Computed values

ferroelectric orthorhombic (Pca2_1) Hf0.5Zr0.5O2(001) sandwiched between RuAl(110) electrodes under short-circuit conditions, 8 cation planes thick, ordered alloy, CsCl-type RuAl strained to fit the film, abrupt single-domain model, polarization counted from cubic fluorite, with 1 O added for each outermost cation at its top interface, polarized away from the top interface, at the interface that the polarization points away from; r2SCAN+rVV10 (remark: not checked against measurements; an electrode reconstructed); areal density of contacts from the film's O to the electrode's Al: 21.5 per nm²; shortest length of contacts from the film's O to the electrode's Al: 1.75 Å; mean length of contacts from the film's O to the electrode's Al: 1.90 Å; areal density of contacts from the film's O to the electrode's Ru: 20.2 per nm²; shortest length of contacts from the film's O to the electrode's Ru: 2.03 Å; mean length of contacts from the film's O to the electrode's Ru: 2.18 Å